First-principles data

1. vacuum-separated ZrO₂ (101) slab containing 8 cation planes and constructed from the non-centrosymmetric orthorhombic structure (space group Pca2_1), polar axis c, in-plane lattice relaxed, with areas as cut, with 1 × (OH⁻ added on the positive face and H⁺ added on the negative face) per 37 Å² cell: one-shot HSE06 on r2SCAN+rVV10 orbitals and geometries (remark: not checked against measurements; sensitive to the arrangement of H; the k-mesh can miss a band edge) IP of the P+ surface 6.95 eV, ionisation energy at the polarisation's negative face 7.03 eV, EA of the positively polarized surface 1.60 eV, EA (negative polar face) 1.68 eV, computed bandgap energy (counting any surface states) 5.35 eV
2. free-standing (100) slab of nonpolar orthorhombic (Pbcn) HfO₂ with 6 cation layers, top and bottom surfaces each with 2 H₂O added per 30 Å², Miller indices of the 4.9 × 5.7 × 5.2 Å cell: HSE06 on r2SCAN+rVV10 geometries (remark: not checked against measurements; sensitive to the arrangement of H; the k-mesh can miss a band edge) ionization energy averaged over both surfaces 8.35 eV, EA (average of both surfaces) 1.69 eV, computed bandgap energy (counting any surface states) 6.66 eV
3. vacuum-separated Hf₀.₅Zr₀.₅O₂ (011) slab containing 8 cation planes and constructed from the non-centrosymmetric orthorhombic structure (space group Pca2_1), polar axis along c, alternating Hf and Zr planes, 1 NH₂⁻ adsorbed on the positive surface and 1 H⁺ on the negative surface per 37 Å² cell: one-shot HSE06 on r2SCAN+rVV10 orbitals and geometries (remark: this method missed its lab check; sensitive to the arrangement of H; the k-mesh can miss a band edge) IP (bulk VBM, P⁺ surface) 7.84 eV, bulk-referenced IP on the negative side of the polarization 6.91 eV